Computed values

Task: estimate the Ziman's formula (on r2SCAN's electron-phonon coupling, with PBEsol's spin-orbit correction) result for tetragonal TiGeSb in P4/nmm.
Answer: temperature coefficient of the phonon-limited resistivity at 300 K (r2SCAN, with any spin-orbit correction) 0.375 % per K

Q: What does Ziman's formula (on r2SCAN's electron-phonon coupling, with PBEsol's spin-orbit correction) give for trigonal Sn2Te3 in P-3m1?
A: The temperature coefficient of the phonon-limited resistivity at 300 K (r2SCAN, with any spin-orbit correction) is 0.340 % per K.